First-principles data

According to r2SCAN, a vacant O site with 2 additional H near the a-SiO₂/a-InGaZnO₄ interface (model #2) (0.5 Å deep in a-InGaZnO₄, measured from interface 2) (remark: one site in one model; the defect moves or rebonds away from this site; a lower structure may be missing; the passivant doesn't stay bonded at the defect; a nearby site is lower; a lower state of another sort isn't counted; includes a wider rearrangement of the stack; an unsure charge correction; not checked against measurements) has a binding energy (positive if bound) relative to 2 separate atoms of interstitial H 5.0 Å into the amorphous SiO2 (Fermi level at the VBM of amorphous InGaZnO4) of 0.42 eV and a binding energy (positive if bound) relative to 2 separate atoms of interstitial H 5.0 Å into the amorphous SiO2 (Fermi level at the CBM of amorphous InGaZnO4) of 0.42 eV.